DFT results

Mo₃Al (space group Pm3̄n), Ru dopant on an Al site, element-rich limits at μi = μi(pure element) or where a vacancy formation energy reaches zero, other compounds neglected | PBEsol on r2SCAN geometries (remark: not checked against measurements) | solution energy (Mo-rich, Ru from bulk Ru) 0.66 eV | solution energy (Al-rich, Ru from bulk Ru) 1.61 eV
IrAl (space group Pm3̄m), vacancy-assisted Co migration, replacing aluminum, with an aluminum-site vacancy as its partner | PBEsol on r2SCAN geometries (remark: the same calculation in r2SCAN missed its lab check) | activation energy of diffusion at a fixed vacancy concentration 3.04 eV
W (space group Im3̄m), randomly distributed Sb_W substitutional defects, concentration of 3.0 per 100 host sites, no thermal vibrations, isotropic average | r2SCAN + Kubo-Greenwood on PBEsol geometries (remark: spin-orbit coupling, which is left out, would probably raise it) | residual resistivity 28.1 μΩ cm | residual resistivity per defect concentration 9.4 μΩ cm per % of sites
the reaction CH2N(CH2)CH2CH2N* → CH2CH2N(CH2)CH2* + N* on Al-terminated Ni2Al3(10-11) | optB88-vdW//rev-vdW-DF2 (remark: not checked against measurements) | reaction energy (each species adsorbed separately) -0.83 eV